Within r²SCAN, Sc₄AgZn₂In (space group R-3m) is found to have an electronic density of states near the Fermi level (within about 0.4 eV) of 0.755 states/eV per atom.
Sn substituting for Ga in BaRh2GaAs (space group I4mm) (1 in 5) was studied in r²SCAN, where its electronic density of states near the Fermi level (within about 0.4 eV) equals 0.354 states/eV per atom.
Within r2SCAN+SOC, a neutral tungsten vacancy defect (VW) in WMo₅N₃ (space group P3m1) (36-atom supercell) is found to have an electronic density of states near the Fermi level (within about 0.4 eV) of 0.548 states/eV per atom.
A neutral nitrogen vacancy defect (VN) (site 3 of 3) in Nb₄WCr₃N₄ (space group Amm2) (24-atom supercell) was studied in r²SCAN, where its electronic density of states near the Fermi level (within about 0.4 eV) equals 0.414 states/eV per atom.
Within HSE06, BaCaPt3Cu (space group R3m) is found to have an electronic density of states near the Fermi level (within about 0.4 eV) of 0.399 states/eV per atom, a G_Hill of 38.84 GPa, an E_Hill of 103.5 GPa, a Voigt-Reuss-Hill Poisson ratio ν_VRH of 0.333, a polycrystalline longitudinal sound velocity of 3.647 km/s and a S-wave velocity of the polycrystalline material of 1.825 km/s.
Within r2SCAN+D3(BJ), a substitutional oxygen impurity at the selenium site (OSe) in 2H-NbSe₂ (substitution level 1/16) (remark: doubtful: the cells may differ in a second way, such as a distortion that only some of them made, so their differences needn't come from the stated change) is found to have an electronic density of states near the Fermi level (within about 0.4 eV) of 0.665 states/eV per atom.
Bi substituting for Mo in MoP (space group P3m1) (1 in 18) was studied in HSE06, where its electronic density of states near the Fermi level (within about 0.4 eV) equals 0.292 states/eV per atom.
Within HISS, a neutral zirconium-on-titanium antisite defect (ZrTi) in ScZrTiAl (space group P4/nmm) (32-atom supercell) is found to have an electronic density of states near the Fermi level (within about 0.4 eV) of 0.690 states/eV per atom.